a-SiO2, one H2 molecule / rev-vdW-DF2 on r2SCAN+rVV10 geometries (remark: not checked against measurements; a learned potential made the glass; in some cells one of the path's saddles is unconfirmed, so the barrier may be too low) / median Ea for permeation (highest transition state on the easiest route through the glass vs. the free gas, n = 5 cells): 0.32 eV / activation energy for diffusion, from the most stable site to the top of the easiest path through the glass (median of 5 cells): 0.45 eV
amorphous InGaZnO4 (cooled at 270 K/ps), O atom (bonded to 1 In, 2 Ga and 1 Zn at 1.95 to 2.23 Å), defect-free, quenched sample 4 / r2SCAN with semicore states (remark: such values missed their lab check; a learned potential made the glass) / ¹⁷O quadrupole coupling C_Q (eQV_zz/h): -1.44 MHz
CICO* on Ru(0001) / optB88-vdW//rev-vdW-DF2 (remark: the same calculation in rev-vdW-DF2 missed its lab check; some starts fell apart, so it may be short-lived) / ΔE_form (ref. H2O(g), CH4(g), HI(g), H2(g)): 5.21 eV
SiF4/Si(100)-(2×1)-H (one H bonded to each dimer atom), molecular adsorption, coverage 0.85 nm⁻² / RPBE-D3//r2SCAN+rVV10 (remark: not checked against measurements) / electronic adsorption energy ΔE_ads, exothermic negative: -0.17 eV
HF* → F* + H* step on silicon-terminated C54-TiSi2(111) / rev-vdW-DF2 (remark: this method missed its lab check) / energy barrier for the surface reaction from the adsorbed initial state: 0.28 eV / energy of the activated complex relative to the reactant in the gas phase: 0.07 eV
hydroxylated m-HfO2(-111) with 2.3 terminal and 2.3 bridging OH groups per nm², band of the bend of OH bonded to two Hf (the highest in wavenumber of 5 such; one mode per cell) at the reacting site after the step O-H* + HfBr4 → O-HfBr3* + HBr, cell area 1.3 nm² / r2SCAN+rVV10 (remark: such values missed their lab check in r2SCAN+rVV10; the product may have lower forms) / ν̃_harm: 1088 1/cm / harmonic wavenumber after deuteration (H → D): 789 1/cm
Mo(C6H6)(CO)(a) → Mo(C6H6)(a) + CO(a) on oxygen-precovered molybdenum (110) at 8.0 O nm⁻², surface cell area 1.12 nm² / RPBE//rev-vdW-DF2 (remark: the layer rearranges into a higher form than its reference, and a lower one may exist; the barrier may be too high, as the path starts above the reactants' lowest state) / energy barrier for the surface reaction from the adsorbed initial state: 1.08 eV